r2SCAN meta-GGA predicts that RhPd2PtSn2 (space group Pmc21, #26) has a Vzz at the Rh nucleus of -3.75 ×10²¹ V/m² and an asymmetry parameter of the electric field gradient at Rh of 0.39. r²SCAN+rVV10 predicts that Er6CoBr10 (space group P-1) has a Vzz at the Co nucleus of 10.9 ×10²¹ V/m², an asymmetry parameter of the electric field gradient at Co of 0.07, a Co quadrupolar coupling constant CQ (absolute value) of 111 MHz and a position of the highest-frequency peak in the cobalt NQR spectrum of 23.8 MHz. r²SCAN+U+rVV10 predicts that Tl3TiBr6 (space group P21/c, #14) has a Vzz at the Ti nucleus of 8.19 ×10²¹ V/m², an asymmetry parameter of the electric field gradient at Ti of 0.20, a Ti quadrupolar coupling constant CQ (absolute value) of 48.9 MHz and a position of the highest-frequency peak in the titanium NQR spectrum of 10.4 MHz. r2SCAN meta-GGA gives LaScO3 (space group I4/mcm) a Vzz at the La nucleus of -24.5 ×10²¹ V/m², an asymmetry parameter of the electric field gradient at La of 0.00, a La quadrupolar coupling constant CQ (absolute value) of 122 MHz, a position of the highest-frequency peak in the lanthanum NQR spectrum of 26.1 MHz, a Vzz at the Sc nucleus of -2.45 ×10²¹ V/m² and an asymmetry parameter of the electric field gradient at Sc of 0.00.